DFT results

an Im-3m Nb(110)/F-43m CdS(110) Schottky contact was studied in r2SCAN+rVV10 with HSE06 band edges (remark: this method failed a lab check: a barrier's change between two metals on one substrate), where its φBn equals -0.164 eV and its φBp equals 2.27 eV.
Within r2SCAN+rVV10, F-43m BP(110)/Fm-3m HfO2(110), coincidence cell 3 is found to have an interfacial work of separation of 1.39 J/m², a shortest nearest-neighbor distance across the interface of 1.42 Å and a dipole-induced potential shift at the interface of 2.70 eV.
Within r2SCAN+rVV10 with HSE06 band edges, a P63/mmc Zr2InN(0001)/I4/mmm Ba2PbO4(001) Schottky contact (remark: this method failed a lab check: a barrier's change between two metals on one substrate) is found to have a φBn of -0.162 eV and a φBp of 2.57 eV.
F-43m CdTe(110)/Fm-3m ZrO2(110) was studied in r2SCAN+rVV10, where its interfacial work of separation equals 0.654 J/m², its shortest nearest-neighbor distance across the interface equals 2.10 Å and its dipole-induced potential shift at the interface equals 1.41 eV.